Computed values

| Formula | System | Theory | Remark | Lower bound on the imaginary frequency of the transition state [1/cm] |
|---|---|---|---|---|
| hydroxylated monoclinic ZrO2(001), with 7.5 bridging OH per nm² | reaction O-Ti(OiPr)3* + H2O → O-Ti(OH)(OiPr)2* + iPrOH (co-reactant's ligand exchange; following O-H* + Ti(OiPr)4 → O-Ti(OiPr)3* + iPrOH; the grafted Ti is bonded to two O and one OH of the surface), 1.07 nm² cell | r2SCAN+rVV10 | so low a frequency is only rough | 117 |
| pristine β-Si3N4(10-10) | etch step COF2(g) → COF (on 1 N) + F (on 1 Si) (COF2 breaking its C-F bond), cell area 1.32 nm² | r2SCAN+rVV10 | so low a frequency is only rough | 183 |
| amorphous SiO2 surface with 4.1 OH groups per square nanometer | reaction O-H* + SiI4 → O-SiI3* + HI (first ligand exchange), cell area 1.45 nm² | r2SCAN+rVV10 | one patch of a glass that a learned potential made; so low a frequency is only rough | 19 |
| dimer-reconstructed (100) face of Si0.5Ge0.5 with OH bound to each dimer's silicon atom and H to its germanium partner, alternating sides along the row | etch step (*Ge)2(*GeH)Si(OH) + H2O(g) → (*Ge)2Si(OH)2 + *GeH2 (H2O breaking the Si-Ge dimer bond), 1.22 nm² slab cell, reaction at the Si with starting bonds of 1.66 Å to O and 2.39, 2.39 and 2.46 Å to Ge, of which the 2.46 Å one is cleaved | r2SCAN+rVV10 | one random arrangement of the alloy; so low a frequency is only rough | 190 |